Computed values

Calculations on ilmenite-type zinc metasilicate with G0W0@r²SCAN yield a complexity factor of the holes by G0W0 of 6.7, a hole mass by G0W0, in the lightest direction of 1.30 mₑ, a hole mass by G0W0, in the heaviest direction of 2.74 mₑ, an assured complexity factor of the holes by G0W0 of 6.7 and an assured density-of-states mass of the holes by G0W0 of 7.13 mₑ.
Calculations on Cd$_{4}$BaNa$_{2}$ (space group #139) with r²SCAN, for the best-conducting or the mean polarisation yield an energy of the lowest plasmon for the best-conducting or the mean polarisation of 6.93 eV.